{"compound": "HfTi₄Al₂C₃", "space_group": "R3m", "system": "Mn on the Hf site (Mn_{Hf}), 1 in 4", "method": "r²SCAN", "substitution energy E_sub [eV]": 1.42}
{"compound": "chalcopyrite MgSiAs₂", "system": "Pt on the Si site (Pt_{Si}), 1 in 16", "method": "r²SCAN", "substitution energy E_sub [eV]": 1.75}
{"compound": "RbPt₂Se₃", "space_group": "R-3m", "system": "neutral vacant Se site (Va_{Se}), 24-atom cell, from the pure elements", "method": "HSE06", "remark": "doubtful: it includes the strain energy of another functional's geometry", "E_f [eV]": 3.00}
{"compound": "ScNbC₂", "space_group": "P6₃/mmc", "method": "PET-MAD-S 1.6 (machine-learned potential)", "shear modulus (VRH average) [GPa]": 114.0, "E_VRH [GPa]": 289.5, "C11 [GPa]": 371.5, "C12 [GPa]": 109.2, "C13 [GPa]": 145.5, "C33 [GPa]": 343.5}
{"compound": "Y2GeCl2", "space_group": "P-3m1", "method": "HSE06+D3", "computed minimum direct energy gap [eV]": 1.031}
{"compound": "Ag₄CuZn₅ (110)", "space_group": "P4/mmm", "system": "4.2 Å film", "method": "HISS", "work function Φ [eV]": 4.38}
{"compound": "CaZnSbH", "space_group": "P3m1", "system": "neutral vacant Zn site (Va_{Zn}), 36-atom cell, from the pure elements", "method": "PET-OMAD-S (machine-learned potential)", "E_f [eV]": 1.43}
{"compound": "Sr3SiO5", "space_group": "P4/ncc", "system": "Re substituting for Sr (6-fold site), 1 in 12", "method": "HSE06", "unit cell dimension a [Å]": 7.037, "lattice constant c [Å]": 10.70, "⟨d_NN⟩ (dopant site, 6-fold coordination) [Å]": 2.604, "volume change per atom [%]": -0.457}
{"compound": "PtTa2Se6", "space_group": "C2/m", "system": "sheet, 1 layer", "method": "r2SCAN+D3(BJ)", "electronic density of states near the Fermi level (within about 0.2 eV) [states/eV per atom]": 0.152}
{"compound": "MoCr₂ (10-10)", "space_group": "P6₃/mmc", "system": "12.4 Å film", "method": "r²SCAN", "specific surface energy [J/m²]": 3.17}
{"compound": "NbRu₃", "space_group": "I4/mmm", "system": "Ir on the Ru site (Ir_{Ru}) (site 2 of 2), 1 in 24", "method": "HSE06", "electronic density of states near the Fermi level (within about 0.4 eV) [states/eV per atom]": 0.750}
{"compound": "Ta₂GaC MAX phase", "space_group": "P6₃/mmc", "system": "Ge on the C site (Ge_{C}), 1 in 8", "method": "PBEsol", "substitution energy E_sub [eV]": 4.83}
{"compound": "La₂Sc₂BiSb", "space_group": "I4mm", "method": "r2SCAN+D3(BJ)", "electronic density of states near the Fermi level (within about 0.4 eV) [states/eV per atom]": 1.256}
{"compound": "Sc₂Cu₂Bi", "space_group": "P4/mbm", "system": "neutral Sc antisite on the Bi site (Sc_{Bi}), 30-atom cell", "method": "PBEsol", "electronic density of states near the Fermi level (within about 0.4 eV) [states/eV per atom]": 0.685}
{"compound": "Li7TaO6", "space_group": "R3", "system": "S substituting for O (6-fold site), 1 in 24", "method": "r²SCAN", "substitution energy E_sub [eV]": 3.31}
{"compound": "CoTeMoO6", "system": "neutral Co vacancy in a sheet, 36-atom cell", "method": "HISS", "remark": "not the ground state; doubtful", "computed largest gap near E_F [eV]": 2.196}
{"compound": "CaNi2Ga2", "space_group": "P4/nmm", "system": "(100) surface, 6.2 Å film", "method": "HSE06", "remark": "doubtful: it includes the strain energy of another functional's geometry", "specific surface energy [J/m²]": 1.14}
{"compound": "In₂GaP₃", "space_group": "Pmn2₁", "system": "neutral vacant Ga site (Va_{Ga}), 24-atom cell, from the pure elements", "method": "PBEsol", "E_f [eV]": 3.42}
{"compound": "Sn₂NiF₆ (10-10)", "space_group": "P-3", "system": "10.1 Å film", "method": "HSE03", "largest atomic spin magnetic moment [μB]": 1.777}
{"compound": "MnRu5Ga4", "space_group": "P4/mmm", "method": "r2SCAN+rVV10", "electronic density of states near the Fermi level (within about 0.2 eV) [states/eV per atom]": 0.657, "spin polarisation in the vicinity of the Fermi level [%]": 30.16, "largest atomic spin magnetic moment [μB]": 3.270}
{"compound": "epsilon-Fe₃Ge", "system": "Cu on the Ge site (Cu_{Ge}), 1 in 6", "method": "HSE06", "substitution energy E_sub [eV]": 0.63}
{"compound": "Y₄AlCl₅ (010)", "space_group": "C2/m", "system": "3.7 Å film", "method": "HSE06", "computed minimum direct energy gap [eV]": 0.577}
{"compound": "Zr4CuAs", "space_group": "P4/mcc", "method": "MACE-MPA-0 (machine-learned potential)", "bulk modulus [GPa]": 117}
{"compound": "BeS", "space_group": "P4₂/mnm", "method": "mBJ", "strong optical absorption onset E_onset at 10 μm⁻¹ [eV]": 6.411, "reflectance at 589 nm [%]": 13.74, "refractive index at a wavelength of 589 nm": 2.178, "optical extinction coefficient at a wavelength of 589 nm": 0.000, "refractive index at a wavelength of 193 nm": 3.320, "optical extinction coefficient at a wavelength of 193 nm": 0.153}
{"compound": "HfZrCS (11-20)", "space_group": "R3m", "system": "8.4 Å film", "method": "HISS", "remark": "doubtful: it includes the strain energy of another functional's geometry", "specific surface energy [J/m²]": 2.55}
{"compound": "Y₂MnIr₄Si₃", "space_group": "P-4m2", "system": "neutral vacant Ir site (Va_{Ir}) (site 1 of 3), 30-atom cell", "method": "r²SCAN", "remark": "not the ground state", "electronic density of states near the Fermi level (within about 0.4 eV) [states/eV per atom]": 0.529, "spin polarisation in the vicinity of the Fermi level [%]": -2.52, "net μ_spin per cell [μB]": 10.78, "largest atomic spin magnetic moment [μB]": 3.731}
{"compound": "KEuPdO₃", "space_group": "C2/m", "method": "r²SCAN", "largest atomic spin magnetic moment [μB]": 6.127}
{"compound": "ZrRh2", "space_group": "Pnma", "system": "(100) surface, 11.1 Å film", "method": "r²SCAN", "remark": "doubtful: it includes the strain energy of another functional's geometry", "specific surface energy [J/m²]": 2.16}
{"compound": "PtPd5", "space_group": "P-6m2", "system": "(11-20) surface, 8.2 Å film", "method": "r2SCAN+SOC", "work function Φ [eV]": 4.84}
{"compound": "Y₄Ru₂Ag", "space_group": "R-3m", "method": "PET-OMat-S (machine-learned potential)", "average volume per atom [Å3/atom]": 23.4}
{"compound": "Ba₃CaFe₂O₉", "space_group": "P-3m1", "system": "Al on the Fe site (Al_{Fe}), 1 in 4", "method": "r²SCAN", "remark": "doubtful", "substitution energy E_sub [eV]": -1.71}
{"compound": "ordered Hf₀.₅Zr₀.₅Fe₂", "space_group": "F-43m", "system": "neutral vacant Hf site (Va_{Hf}), 24-atom cell, from the pure elements", "method": "PET-OMat-S (machine-learned potential)", "E_f [eV]": 2.68}